Calculated properties

DFT-r2SCAN gives a neutral La-on-Al antisite in LaPd4ZnAl2 in R-3m (32-atom cell) a mean outward shift of the defect site's first shell of neighbours of 0.189 Å and a largest shift of a host atom of 0.333 Å. DFT-HSE06 predicts that ordered TaW0.5Mo0.5C2(11-20) surface in No. 156 (t_film = 4.4 Å) (remark: doubtful: it includes the strain energy of another functional's geometry) has a surface energy of 3.38 J/m². DFT-HSE06 gives manganese disilicide(001) surface in No. 139 (t_film = 11.0 Å) a net moment of 0.70 μB per atom. DFT (LDA) gives Hg substituting for Al (next to 1 In and 3 Se) in InGa2AlSe4 in P3m1 (1 in 6) (remark: doubtful: it includes the strain energy of another functional's geometry) a substitution energy of 1.27 eV. DFT-HSE06 predicts that As substituting for Hg in HgCd2Se3 in No. 44 (1/5 substitution) (remark: doubtful: it includes the strain energy of another functional's geometry) has a substitution energy of 2.48 eV. DFT-HSE06 predicts that Sn substituting for Cu (site 2 of 2) in enargite-type Cu3SbS4 (1/12 substitution) has a substitution energy of 1.51 eV. DFT-PBEsol predicts that the (110) surface of TiTaCo2 in P4/mmm (6.0 Å film) has a density of states within about 0.2 eV of the Fermi level of 0.982 states/eV per atom. DFT-r2SCAN gives Co3Ti(10-10) surface in No. 194 (t_film = 10.9 Å) (remark: doubtful) a calculated band gap of 0.00 eV. DFT-HSE06 gives S substituting for O in La5Si3O in No. 69 (1/4 substitution) a substitution energy of 2.88 eV. DFT-HSE06 gives Ru2Ni3Al5 in Cmmm a calculated band gap of 0.00 eV. DFT-PBEsol gives Ti substituting for Hf in MoZr2HfN4 in No. 156 (1/4 substitution) a substitution energy of -0.04 eV. r2SCAN+rVV10 predicts that a neutral F vacancy in Rb2CaNiF6 in Fm-3m (30-atom cell) has a net spin moment of the cell of 5 μB and a largest spin moment on one atom of 1.764 μB. DFT-PBEsol predicts that Ta2Hf2CN3(11-20) surface in No. 164 (t_film = 6.1 Å) has a surface energy of 3.00 J/m². DFT-r2SCAN gives neutral antisite Se on the Cu sublattice in a sheet of BiCuSeTe (32-atom supercell) (remark: doubtful: the moment doesn't fit the electron count, so bands are partly filled on this k-mesh) a net spin moment of the cell of 0.778 μB and a largest spin moment on one atom of 0.100 μB. GFN1-xTB (tight binding) predicts that N substituting for C (site 7 of 8) in TaSi7C8 in R3m (3.12% N) has a density of states within about 0.4 eV of the Fermi level of 0.143 states/eV per atom. DFT-r2SCAN predicts that Cu substituting for Au in ZnAuLaCa in No. 216 (1/8 substitution) has a substitution energy of 1.57 eV.